Simulation summary

crystal & symmetry & system & functional & remark & result \\
\hline
TaNbRu3Co3 & P4mm & - & DFT-LDA & - & density of states within about 0.2 eV of the Fermi energy 1.065 states/eV per atom \\
Ta$_{5}$Rh & P4/mmm & - & SCAN+rVV10 & - & formation energy -0.2 eV atom⁻¹ \\
La$_{2}$SeF$_{2}$Cl$_{2}$ & R$\bar{3}$m & uniaxial strain ε = +1.2% along [1$\bar{1}$00] & HSE06+D3(BJ) & - & theoretical minimum direct band gap 3.660 eV; E$_{strain}$ 1.005 meV/atom; uniaxial stress (+ tensile, − compressive) 1.224 GPa \\
CaOBr & C2/m & - & DFT (PBEsol) & doubtful: two programs disagree under PBEsol & average electron effective mass 1.92 m0 \\